First-principles data

Q: What does PBEsol give for CdY (R-3m)?
A: The bulk modulus is 65 GPa.

Q: What does MACE-MPA-0 (machine-learned potential) give for PtCaSr2Ba (P4/mmm) (remark: without LO-TO splitting)?
A: The highest phonon wavenumber at q = 0 (without LO–TO splitting) is 180 cm⁻¹.

Task: estimate the r2SCAN result for In2TlCsI4 (P2/m) (remark: without LO-TO splitting).
Answer: highest phonon wavenumber at q = 0 (without LO–TO splitting) 77 cm⁻¹

Task: estimate the optB88-vdW result for ordered Hf0.5Zr1.5Sb (P1) (remark: doubtful: it includes the strain energy of another functional's geometry).
Answer: ΔH_f -0.57 eV atom⁻¹

Task: estimate the PBEsol result for KRhSe2 (R3m) (remark: without LO-TO splitting).
Answer: highest phonon wavenumber at q = 0 (without LO–TO splitting) 237 cm⁻¹

Q: What does LDA give for CaGa3 (Pm-3m)?
A: The bulk modulus is 56 GPa.

Q: What does HSE06 give for rock-salt HfN (Fm-3m) (+1.2% uniaxial strain along [111])?
A: The calculated E_g is 0.00 eV.
Experiment gives unstrained HfN (Fm-3m) a band gap of 0 eV (a metal, no gap).

Q: What does rev-vdW-DF2 give for Au2TaMg (I4/mmm)?
A: The ΔH_f is -0.16 eV atom⁻¹.

Q: What does PBEsol give for CrSrGe (P4/nmm) (remark: not the ground state; without LO-TO splitting)?
A: The highest phonon wavenumber at q = 0 (without LO–TO splitting) is 258 cm⁻¹.

Q: What does optPBE-vdW give for ordered AlP0.75As0.25 (Amm2)?
A: The bulk modulus is 78 GPa.

Q: What does r2SCAN give for ScAsSe (I4/mmm)?
A: The polycrystalline shear modulus in the Voigt-Reuss-Hill approximation is 51.44 GPa, the Hill Young's modulus E_H is 129.5 GPa, the C11 is 169.7 GPa, the C12 is 76.93 GPa, the C13 is 42.20 GPa and the C33 is 151.6 GPa.

Task: estimate the PBEsol result for Ac2AsH2Br (P-3m1).
Answer: average volume per atom 22.0 Å³ per atom

Task: estimate the PBEsol result for CdLi2GeSe2S2 (P1).
Answer: bulk modulus 37 GPa

Task: estimate the WC result for CuLuSrSe2S (Cmc21).
Answer: reciprocal of the direction-averaged inverse hole effective mass 0.475 m₀

Task: estimate the r2SCAN result for InCuSn2 (P4/mmm).
Answer: ρλ along the c-axis 8.888 10⁻¹⁶ Ω m²

Q: What does HSE06 give for Al2CaP2 (R-3m)?
A: The calculated E_g is 0.84 eV.